melt-quenched amorphous InGaZnO4 (quench rate 270 K/ps), O atom (bonded to 2 In and 1 Ga; 2.37 Å from the defect) at interstitial H (charge -1; as H on metal; nearest metals Ga at 1.6 Å, Ga at 2.3 Å, In at 2.5 Å, Ga at 3.0 Å and Ga at 3.2 Å) | r2SCAN meta-GGA (remark: such values missed their lab check; a learned potential made the glass; usually not the lowest form at this charge) | C_Q(¹⁷O): 4.95 MHz | electric field gradient asymmetry parameter: 0.76
amorphous indium gallium zinc oxide with an atomic ratio of In:Ga:Zn = 10:1:1, O atom (bonded to 3 In and 1 Ga; to 2 In, 1 Ga and 1 Zn without the defect; 3.64 Å from the defect) at an O vacancy (charge 0; the missing O was bonded to 2 In and 1 Ga; nearest metals In at 1.7 Å, In at 1.8 Å, Ga at 2.2 Å, In at 3.6 Å and Zn at 3.8 Å) | r2SCAN meta-GGA (remark: such values missed their lab check; a learned potential made the glass; it may ionize in a larger cell) | C_Q(¹⁷O): 1.76 MHz | electric field gradient asymmetry parameter: 0.67
amorphous Ga-Zn oxide (Ga:Zn = 5:1), O atom (bonded to 3 Ga at 1.88 to 1.99 Å), defect-free, quenched sample 2 | r²SCAN with semicore states (remark: such values missed their lab check; a learned potential made the glass) | C_Q(¹⁷O): 4.81 MHz
amorphous In-Ga-Zn oxide (In:Ga:Zn = 2:1:1), O atom (bonded to 1 In, 2 Ga and 1 Zn; 2.52 Å from the defect) at an O vacancy holding one H (charge +1; as H on metal; the missing O was bonded to 2 Ga and 1 Zn; nearest metals Ga at 1.8 Å, Zn at 1.9 Å, Ga at 2.6 Å, Ga at 2.7 Å and Ga at 3.7 Å) | HSE06 on r²SCAN geometries (remark: such values missed their lab check; a learned potential made the glass) | C_Q(¹⁷O): 4.19 MHz
amorphous In-Ga-Zn oxide (In:Ga:Zn = 1:3:2), O atom (bonded to 2 Ga and 2 Zn; 3.46 Å from the defect) at an O vacancy holding one H (charge +1; as H on metal; the missing O was bonded to 2 In and 1 Ga; nearest metals Ga at 1.8 Å, In at 2.1 Å, In at 2.2 Å, Ga at 3.1 Å and Ga at 3.2 Å) | LAK on r²SCAN geometries (remark: such values missed their lab check; a learned potential made the glass) | C_Q(¹⁷O): -1.97 MHz
amorphous indium gallium zinc oxide with an atomic ratio of In:Ga:Zn = 1:1:4, O atom (bonded to 1 In and 3 Zn at 1.95 to 2.26 Å), defect-free, quenched sample 4 | LAK on r²SCAN geometries (remark: such values missed their lab check; a learned potential made the glass) | C_Q(¹⁷O): -2.05 MHz
amorphous In-Zn oxide (In:Zn = 1:1), O atom (bonded to 2 In and 1 Zn; 2.39 Å from the defect) at interstitial H (charge -1; as a hydroxyl; nearest metals Zn at 2.4 Å, Zn at 2.6 Å, Zn at 2.7 Å, Zn at 2.7 Å and Zn at 2.9 Å) | r2SCAN meta-GGA (remark: such values missed their lab check; a learned potential made the glass; it may ionize in a larger cell; metals trap two of the electrons, and in HSE06 such forms are almost never as stable as charge +1; includes a lasting rearrangement of the glass) | C_Q(¹⁷O): 5.30 MHz | electric field gradient asymmetry parameter: 0.81
amorphous indium gallium zinc oxide with an atomic ratio of In:Ga:Zn = 1:1:2, O atom (bonded to 1 In, 1 Ga and 2 Zn; 3.98 Å from the defect) at interstitial H (charge -1; as a hydroxyl; nearest metals Zn at 2.4 Å, Zn at 2.5 Å, Zn at 2.6 Å, In at 2.8 Å and Zn at 3.1 Å) | LAK on r²SCAN geometries (remark: such values missed their lab check; a learned potential made the glass; it may ionize in a larger cell; metals trap two of the electrons, and in HSE06 such forms are almost never as stable as charge +1) | C_Q(¹⁷O): 1.40 MHz
amorphous In-Ga-O with In:Ga = 1:5, O atom (bonded to 1 In and 2 Ga; 3.92 Å from the defect) at an O vacancy holding one H (charge +1; as H on metal; the missing O was bonded to 1 In and 3 Ga; nearest metals Ga at 2.0 Å, In at 2.3 Å, Ga at 2.4 Å, Ga at 2.9 Å and In at 3.6 Å) | r2SCAN meta-GGA (remark: such values missed their lab check; a learned potential made the glass) | C_Q(¹⁷O): 6.47 MHz | electric field gradient asymmetry parameter: 0.63
amorphous indium gallium zinc oxide with an atomic ratio of In:Ga:Zn = 5:1:3, O atom (bonded to 4 In; 3.72 Å from the defect) at an O vacancy (charge +2; the missing O was bonded to 1 Ga and 2 Zn; nearest metals Zn at 2.4 Å, Zn at 2.5 Å, Ga at 2.7 Å, In at 2.9 Å and Ga at 3.4 Å) | r2SCAN meta-GGA (remark: such values missed their lab check; a learned potential made the glass) | C_Q(¹⁷O): -1.68 MHz | electric field gradient asymmetry parameter: 0.86
amorphous Ga-Zn-O with Ga:Zn = 1:1, O atom (bonded to 3 Ga; 3.67 Å from the defect) at an O vacancy holding two H (charge 0; as two H on metals; the missing O was bonded to 2 Ga and 1 Zn; nearest metals Ga at 1.8 Å, Zn at 1.9 Å, Ga at 2.2 Å, Zn at 3.2 Å and Ga at 3.2 Å) | r2SCAN meta-GGA (remark: such values missed their lab check; a learned potential made the glass) | C_Q(¹⁷O): 6.15 MHz | electric field gradient asymmetry parameter: 0.26
a-Ga2O3, O atom (bonded to 4 Ga; 3.24 Å from the defect) at an O vacancy (charge +2; the missing O was bonded to 3 Ga; nearest metals Ga at 2.4 Å, Ga at 2.5 Å, Ga at 2.6 Å, Ga at 3.5 Å and Ga at 3.5 Å) | HSE06 on r²SCAN geometries (remark: such values missed their lab check; a learned potential made the glass; includes a lasting rearrangement of the glass) | C_Q(¹⁷O): -0.92 MHz